{"compound": "GaRhF6(10-14) surface", "space_group": "#148", "system": "terminated by 2 F over GaRhF2, from the bulk band edges", "method": "HSE06", "electron affinity [eV]": 5.93}
{"compound": "AgCu3O2(01-15) surface", "space_group": "#166", "system": "terminated by half a plane of AgCu over O, from the bulk band edges", "method": "r2SCAN", "electron affinity [eV]": 4.36}
{"compound": "Zn2OS", "space_group": "I-42d", "system": "(001) surface, ending in half a plane of Zn over OS, from the bulk band edges", "method": "r2SCAN", "electron affinity [eV]": 3.99}
{"compound": "schafarzikite-type NiSb2O4(210) surface", "system": "terminated by SbO2 (out of Ni2Sb2O4) over SbO2, SbO (out of SbO2), O, Ni2Sb2, O, O, 2 O (out of SbO2), 2 O (out of SbO2), Ni2Sb2O2 (out of Ni2Sb2O4) and SbO2, from the bulk band edges", "method": "r2SCAN+U", "electron affinity [eV]": 4.31}
{"compound": "MgZn7O8(21-30) surface", "space_group": "#156", "system": "terminated by MgZnO2 over Zn2O2, from the bulk band edges", "method": "r2SCAN", "electron affinity [eV]": 4.44}
{"compound": "Ag2MgSiS4(112) surface", "space_group": "#82", "system": "terminated by S over Ag2MgSi, from the bulk band edges", "method": "HSE06", "electron affinity [eV]": 4.58}
{"compound": "CrNbF6(110) surface", "space_group": "#139", "system": "terminated by half a plane of F over CrNbF4, from the bulk band edges", "method": "r2SCAN+U", "electron affinity [eV]": 3.69}
{"compound": "Ba2SmNbO6(100) surface", "space_group": "#225", "system": "terminated by SmNbO4 over O, from the bulk band edges", "method": "r2SCAN", "remark": "4f levels left out", "electron affinity [eV]": 1.74}
{"compound": "BaCF(20-1) surface", "space_group": "#12", "system": "terminated by F over C, from the bulk band edges", "method": "HSE06", "electron affinity [eV]": 1.34}
{"compound": "ZnAlAsSe(11-20) surface", "space_group": "#160", "system": "terminated by ZnAlAsSe over ZnAlAsSe, from the bulk band edges", "method": "HSE06", "electron affinity [eV]": 3.53}
{"compound": "AgCuS(010) surface", "space_group": "#62", "system": "terminated by AgCuS over AgCuS, from the bulk band edges", "method": "r2SCAN", "electron affinity [eV]": 4.32}
{"compound": "Sr3W2O9(10-2) surface", "space_group": "#15", "system": "terminated by O over O, from the bulk band edges", "method": "HSE06", "electron affinity [eV]": 3.48}
{"compound": "Cs3Zr7BCl20(10-11) surface", "space_group": "#167", "system": "terminated by Cl (out of ZrCl3) over 2 Cl (out of ZrCl4), ZrCl (out of ZrCl3), Cl, Zr, Cl, 2 Cl and Zr, from the bulk band edges", "method": "HSE06", "electron affinity [eV]": 3.36}
{"compound": "Ag2Cu2TeO6(110) surface", "space_group": "#12", "system": "terminated by Cu over 2 O, from the bulk band edges", "method": "r2SCAN", "electron affinity [eV]": 4.63}
{"compound": "C14H12N4PbS2(100) surface", "space_group": "#7", "system": "terminated by S (out of HS) over half a plane of C, N and Pb, from the bulk band edges", "method": "HSE06", "electron affinity [eV]": 3.04}
{"compound": "Cu4Ga3AlSe8", "space_group": "P1", "system": "(10-1) surface, ending in Cu2Ga2Se4 over Cu2GaAlSe4, from the bulk band edges", "method": "r2SCAN", "electron affinity [eV]": 4.34}